{"compound": "(10-17) Sc2N surface", "space_group": "R-3m", "method": "r2SCAN meta-GGA", "surface energy [J/m²]": 1.48}
{"compound": "LuAg2", "space_group": "I4/mmm", "method": "r2SCAN+rVV10", "density [g/cm³]": 10.98, "energy above competing phases [meV/atom]": -54, "cohesive energy [eV/atom]": 3.96, "states at Fermi level [per eV per atom]": 0.32}
{"compound": "Y10S19", "space_group": "P42/n", "method": "r2SCAN+rVV10", "calculated band gap [eV]": 0.74}
{"compound": "Mg8Al8SbO8N7", "space_group": "P1", "method": "r2SCAN meta-GGA", "shear modulus [GPa]": 66, "Young's modulus [GPa]": 170}